Calculated properties

Calculations on a neutral Se-on-B antisite in Y5BSe4 (I4/m) (40-atom cell) with r²SCAN+SOC yield a density of electronic states g(E) within roughly 0.4 eV on either side of the Fermi level of 0.357 states/eV per atom.

Calculations on GaAlB2As4 (No. 38) with DD-r²SCANH yield a calculated largest gap near EF of 1.279 eV and a calculated gap between the highest occupied and lowest unoccupied levels of 1.279 eV.

With r2SCAN meta-GGA, we obtain for a substitutional Nb impurity at the Fe site (site 2 of 2) in FeSi2 (No. 64) (substitution level 1/16) a total magnetization of the cell of 1 Bohr magnetons and a highest spin magnetic moment among all atomic sites of 0.631 Bohr magnetons.

With HSE06 hybrid DFT, we obtain for a neutral Ba vacancy in Ba2SnBi2 (P4/mbm) (30-atom cell) a density of electronic states g(E) within roughly 0.4 eV on either side of the Fermi level of 0.379 states/eV per atom.

With DFT-LDA, we obtain for C substituting for B (site 2 of 6) in Na3B20 (P2/m) (1 in 40) (remark: doubtful: it includes the strain energy of another functional's geometry) a substitution energy of -0.79 eV.

Calculations on a sheet of AuHS (Aem2) (3 layers) with r²SCAN+D3(BJ) yield an IP of 4.72 eV.

With HSE06 hybrid DFT, we obtain for TiAl5 (No. 65) (remark: doubtful: it includes the strain energy of another functional's geometry) an enthalpy of formation of -0.21 eV/atom.

With HSE06 hybrid DFT, we obtain for the neutral S vacancy (next to 4 Sc) in Sc5CuS8 (No. 216) (28-atom cell, chemical potentials of the pure elements) (remark: doubtful: it includes the strain energy of another functional's geometry) a formation enthalpy of 4.59 eV.

With EAM (force field), we obtain for Ta5Mo2 (001) (No. 139) (film 11.4 angstroms in thickness) a surface energy γ of 2.34 J/m².

Calculations on IrRh2Pt (110) (No. 123) (film 9.6 angstroms in thickness) with TM (remark: doubtful: it includes the strain energy of another functional's geometry) yield a surface energy γ of 3.07 J/m².

Calculations on a substitutional Br impurity at the Se site (8-fold site) in CmSe2 (No. 129) (substitution level 1/16) with GGA-PBEsol yield a highest spin magnetic moment among all atomic sites of 6.661 Bohr magnetons.

Calculations on Ag4Zn (001) (No. 12) (film 9.0 angstroms in thickness) with r2SCAN meta-GGA yield a mean nearest-neighbor separation of 2.755 Å, a distance between the top and bottom atomic planes of the slab of 7.799 Å and a separation of the closest pair of atoms of 2.718 Å.